Simulation summary

When monoclinic ordered Sb2S1.5Te1.5 (C2/m) ((100) in-plane biaxial strain of +1.5%) is calculated with MACE-MPA-0+D3(BJ) (machine-learned potential), the strain energy Es is 2.265 meV per atom and the mean biaxial stress (tension positive) is 0.837 GPa.

When tetragonal Cd3STe2 (I-4m2) ((100) in-plane biaxial strain of +1%) is calculated with Stillinger-Weber (force field), the strain energy Es is 1.681 meV per atom and the mean biaxial stress (tension positive) is 0.869 GPa.

We ran DFT-LDA on tetragonal Sr2HfSnO6 (P4/m) ((001) in-plane biaxial strain of +2%) and found that its strain energy Es is 10.12 meV per atom and its mean biaxial stress (tension positive) is 6.015 GPa.

When trigonal Y3Sc2AlN6 (P3m1) ((0001) in-plane biaxial strain of -2%) is calculated with MACE-MPA-0 (machine-learned potential), the strain energy Es is 13.63 meV per atom and the mean biaxial stress (tension positive) is -8.884 GPa.

When tetragonal Hf2SnSiO8 (I-4m2) (+4.5% biaxial (100) strain at constant perpendicular cell length) is calculated with GGA-PBEsol, the strain energy Es is 62.89 meV per atom and the mean biaxial stress (tension positive) is 16.58 GPa.

We ran GGA-PBE on rhombohedral RbLuSe2 (R-3m) (uniaxial strain ∥ [0001]: +3%) and found that its strain energy Es is 4.862 meV per atom and its uniaxial normal stress (compression negative) is 1.757 GPa.

When monoclinic ZrW2TiSi4 (Pm) ((001) in-plane biaxial strain of +1.5%) is calculated with MACE-MPA-0 (machine-learned potential) (remark: doubtful: it relaxed to a cell whose proportions differ from the given one's by over 8%), the strain energy Es is 4.024 meV per atom and the mean biaxial stress (tension positive) is 2.928 GPa.

When tetragonal Ba2ScTaO6 (P4/mmm) (+1.5% biaxial (110) strain at constant perpendicular cell length) is calculated with PET-OMat-S (machine-learned potential), the strain energy Es is 6.440 meV per atom and the mean biaxial stress (tension positive) is 4.589 GPa.

We ran GGA-PBEsol on rhombohedral BiAlO3 (R3c) (uniaxial strain ∥ [0001]: -2.4%) and found that its strain energy Es is 4.649 meV per atom and its uniaxial normal stress (compression negative) is -5.410 GPa.

When tetragonal ordered In0.75Ga0.25Se (I422) ((110) in-plane biaxial strain of -1.2%) is calculated with PET-MAD-S 1.6 (machine-learned potential), the strain energy Es is 1.413 meV per atom and the mean biaxial stress (tension positive) is -0.717 GPa.

We ran PET-OMat-S (machine-learned potential) on o-hafnium(IV) oxide (Pca21) ((001) in-plane biaxial strain of +2%) and found that its strain energy Es is 11.35 meV per atom and its mean biaxial stress (tension positive) is 7.494 GPa.

When Y3Si6N11 (P4bm) (-2.25% biaxial strain in the (110) plane, other dimensions held) is calculated with PET-MAD-S 1.6 (machine-learned potential), the strain energy Es is 14.45 meV per atom and the mean biaxial stress (tension positive) is -8.897 GPa.

We ran r²SCAN on orthorhombic Ag3Cu3Sn2 (Pmm2) ((100) in-plane biaxial strain of -1.5%) (remark: doubtful) and found that its strain energy Es is 2.834 meV per atom.

When monoclinic Sc5AlN6 (C2/m) (uniaxial strain ∥ [100]: -1%) is calculated with GGA-PBE, the strain energy Es is 1.311 meV per atom and the uniaxial normal stress (compression negative) is -3.670 GPa.

When Ni6AuHg (P-6m2) (+1.5% biaxial strain in the (11-20) plane) is calculated with PET-OMat-S (machine-learned potential), the strain energy Es is 3.931 meV per atom and the mean biaxial stress (tension positive) is 3.322 GPa.

When hexagonal Ta4MnS8 (P63/mmc) (+2.4% biaxial (0001) strain at constant perpendicular cell length) is calculated with CHGNet 0.3.0 (machine-learned potential), the strain energy Es is 10.82 meV per atom and the mean biaxial stress (tension positive) is 3.566 GPa.

We ran GGA-PBEsol on monoclinic Nb3WO8 (C2/m) (uniaxial strain ∥ [010]: -1.5%) and found that its strain energy Es is 2.520 meV per atom and its uniaxial normal stress (compression negative) is -4.795 GPa.

We ran PET-MAD-S 1.6 (machine-learned potential) on monoclinic CoBiTe (P2/m) (uniaxial strain ∥ [100]: +1.2%) and found that its strain energy Es is 0.859 meV per atom and its uniaxial normal stress (compression negative) is 1.022 GPa.

When anatase-type zirconium(IV) oxide (I41/amd) ((110) in-plane biaxial strain of -3%) is calculated with GGA-PBEsol, the strain energy Es is 14.21 meV per atom and the mean biaxial stress (tension positive) is -5.187 GPa.

When orthorhombic In2AlN3 (Cmc21) ((100) in-plane biaxial strain of +1.5%) is calculated with SevenNet-0 (machine-learned potential), the strain energy Es is 5.575 meV per atom and the mean biaxial stress (tension positive) is 4.166 GPa.

When cubic ordered In0.25Ga0.75As (P-43m) ((001) in-plane biaxial strain of +2.4%) is calculated with HSE06+D3(BJ)-ATM (remark: doubtful: it includes the strain energy of another functional's geometry), the strain energy Es is 15.71 meV per atom.

We ran GGA-PBEsol on trigonal MgZn2Te3 (P3m1) ((11-20) in-plane biaxial strain of -0.8%) and found that its strain energy Es is 1.023 meV per atom and its mean biaxial stress (tension positive) is -0.635 GPa.

We ran PBEsol+D4 on 2H delafossite copper(I) gallium oxide ((0001) in-plane biaxial strain of +2%) and found that its strain energy Es is 7.524 meV per atom and its mean biaxial stress (tension positive) is 5.421 GPa.

When TaWC2 (P4/mmm) (-0.75% biaxial strain in the (001) plane) is calculated with PET-OMAD-S (machine-learned potential), the strain energy Es is 2.825 meV per atom and the mean biaxial stress (tension positive) is -5.786 GPa.

We ran GGA-PBEsol on titanium(IV) oxide-II (Pbcn) ((001) in-plane biaxial strain of -1%) and found that its strain energy Es is 2.554 meV per atom and its mean biaxial stress (tension positive) is -3.739 GPa.

When monoclinic VCrB7C (Pm) ((001) in-plane biaxial strain of +0.75%) is calculated with MACE-MPA-0 (machine-learned potential), the strain energy Es is 1.485 meV per atom and the mean biaxial stress (tension positive) is 4.128 GPa.

When orthorhombic nickel monogermanide (Pnma) (uniaxial strain ∥ [100]: -2.25%) is calculated with PET-OMat-S (machine-learned potential), the strain energy Es is 1.328 meV per atom and the uniaxial normal stress (compression negative) is -1.419 GPa.

We ran PET-OMat-S+D3(BJ) (machine-learned potential) on a nanosheet of PbSn3O4 (uniaxially strained by -1.2% along a shortest lattice vector) (remark: doubtful: it relaxed to a cell whose proportions differ from the given one's by over 8%) and found that its strain energy Es is 0.084 meV per atom and its in-plane uniaxial stress (+ tensile, − compressive) is -0.066 N/m.

When 24R-carborundum ((0001) in-plane biaxial strain of +3.6%) is calculated with DFT-LDA (remark: doubtful), the strain energy Es is 46.43 meV per atom.

We ran PET-OMAD-S (machine-learned potential) on trigonal In2BAs3 (P3m1) ((0001) in-plane biaxial strain of +1%) and found that its strain energy Es is 1.584 meV per atom and its mean biaxial stress (tension positive) is 1.085 GPa.

We ran PET-OMat-S (machine-learned potential) on Y6CoBr10 (P-1) (-1% uniaxial strain along [100]) and found that its strain energy Es is 0.433 meV per atom and its uniaxial normal stress (compression negative) is -0.414 GPa.

When delta-TiCu ([100] axis strained by +3.6%, remaining dimensions unchanged) is calculated with PET-OMat-S (machine-learned potential), the strain energy Es is 6.739 meV per atom and the uniaxial normal stress (compression negative) is 4.137 GPa.